Simulation summary

Task: estimate the transition-state theory on r2SCAN+rVV10 result for the reaction [C5HF6O2]* + RuO4 → [C5HF6O2]O2RuO2* at a full inhibitor layer of hexafluoroacetylacetone (enol) (bound by Hhfac → C5HO2F6* + ½ H2; 2.5 per nm²) on bare Ru(0001) (1.57 nm² cell, gas at 10 Pa) (remark: not checked against measurements; with estimated vibrations).
Answer: log10 of the pre-exponential factor for the reaction from the adsorbed state in s⁻¹ at 250 °C 10.9

Task: estimate the optB88-vdW//r2SCAN+rVV10 result for the reaction N-H* + Ru(dmbd)(CO)3 → N-Ru(CO)3(dmbd·H)* (Ru(dmbd)(CO)3 = tricarbonyl(2,3-dimethylbutadiene)ruthenium) on Si(100)-(2×1), with one NH2 and one H on each dimer, and every NH2 on the same side of the row (1.18 nm² cell) (remark: r2SCAN+rVV10 missed its lab check on barriers; a lower path may exist).
Answer: activation energy from the adsorbed state 1.66 eV and apparent barrier (transition state vs. separated reactants) 0.88 eV

Task: estimate the transition-state theory on rev-vdW-DF2//r2SCAN+rVV10 result for the reaction Ru(PhEt)(Et-chd) → C16H21Ru* + H* (by C-H scission; Ru(PhEt)(Et-chd) = (1-ethyl-1,4-cyclohexadiene)(ethylbenzene)ruthenium) on bare Cu(111) (1.48 nm² cell, gas at 10 Pa) (remark: this method missed its lab check on sticking probabilities; a lower path may exist; assumes that the H is carried off; with estimated vibrations).
Answer: log10(net TOF / s⁻¹) at 150 °C, without competing reactions -4.7, log10(net TOF / s⁻¹) at 250 °C, without competing reactions -4.0, log10(net TOF / s⁻¹) at 350 °C, without competing reactions -3.6 and log10(net TOF / s⁻¹) at 450 °C, without competing reactions -3.2

Q: What does transition-state theory on optB88-vdW//r2SCAN+rVV10 give for MoO2Cl2 adsorbed on a full inhibitor layer of bis(dimethylamino)dimethylsilane (bound by SiMe2(NMe2)2 + H* → SiC4H12N* + C2H7N; 1.7 per nm²), less one molecule per cell, on amorphous HfO2 with 6.7 OH per nm² (1.19 nm² cell, gas at 10 Pa) (remark: not checked against measurements; one patch of a glass that a learned potential made; with estimated vibrations)?
A: The log10(θ) at adsorption-desorption equilibrium for the intact molecule, 400 °C, reactions ignored is -2.9.

Task: estimate the transition-state theory on rev-vdW-DF2//r2SCAN+rVV10 result for the reaction O-[C3H9Si]* + GaMe3 → O-GaMe2* + [C3H9Si]Me (GaMe3 = trimethylgallium) at a full inhibitor layer of (dimethylamino)trimethylsilane (bound by SiMe3(NMe2) + H* → SiC3H9* + C2H7N; 2.8 per nm²), less one molecule per cell, on amorphous SiO₂ surface bearing 4.1 OH groups per nm² (1.45 nm² cell, gas at 10 Pa) (remark: not checked against measurements; includes a rearrangement of the surface; one patch of a glass that a learned potential made; the slab has a lower form; with estimated vibrations).
Answer: log10(net TOF / s⁻¹) at 150 °C, without competing reactions -22.9, log10(net TOF / s⁻¹) at 250 °C, without competing reactions -18.9 and log10(net TOF / s⁻¹) at 350 °C, without competing reactions -16.2

Q: What does transition-state theory on ωB97M-V//r2SCAN+rVV10 give for WOCl4 adsorbed on a full inhibitor layer of (dimethylamino)trimethylsilane (bound by SiMe3(NMe2) + H* → SiC3H9* + C2H7N; 2.7 per nm²), less one molecule per cell, on amorphous Al₂O₃ surface bearing 7.2 OH groups per nm² (1.11 nm² cell, gas at 10 Pa) (remark: not checked against measurements; one patch of a glass that a learned potential made; the adsorbed precursor has a lower state, perhaps behind a barrier; the slab has a lower form; with estimated vibrations)?
A: The log10(θ) at adsorption-desorption equilibrium for the intact molecule, 400 °C, reactions ignored is -3.0.

Q: What does optB88-vdW//r2SCAN+rVV10 give for tetrakis(dimethylamido)hafnium adsorbed on a full inhibitor layer of benzenethiol (bound by PhSH → C6H5S* + ½ H2; 2.0 per nm²) on clean W(110) (1.48 nm² cell) (remark: not checked against measurements)?
A: The molecular E_ads, negative for exothermic adsorption is -0.99 eV.

Task: estimate the r2SCAN+rVV10 result for H2 adsorbed on amorphous MoO3 with 4.1 OH per nm² (a model of molybdenum's native oxide), carrying the product of Mo(MeCp)(CO)2(NO) → Mo(MeCp)(CO)(NO)* + CO (1.46 nm² cell) (remark: one patch of a glass that a learned potential made; the precursor's own reaction is doubtful).
Answer: smallest adsorbate–substrate H–H separation 2.27 Å and net QTAIM (Bader) charge of the adsorbed species 0.01 e

Q: What does HSE06-D3(BJ)//r2SCAN+rVV10 give for the reaction Ru(EtCp)* + H2 → RuH(EtCp)* + H* (with that H on an atom that held the fragment) on hydroxylated monoclinic ZrO2(-111), with 4.5 bridging OH per nm², carrying the product of O-H* + Ru(EtCp)(NC4H4) → O-Ru(EtCp)* + pyrrole (1.33 nm² cell) (remark: not checked against measurements; a barrierless path may exist; the precursor's own reaction is doubtful)?
A: The apparent barrier (transition state vs. separated reactants) is 0.35 eV.

Q: What does r2SCAN+rVV10 give for the reaction Mo(CO)6 → Mo(CO)5* + CO* at a full inhibitor layer of butanal (bound by butanal → C4H7O* + ½ H2; 5.6 per nm²), less one molecule per cell, on bare TiN(100) (1.78 nm² cell) (remark: other bonds change too; the inhibitors move aside, over an unknown barrier)?
A: The dTS(Mo–C), reacting atoms is 3.25 Å and the dTS(C–Ti), reacting atoms is 3.34 Å.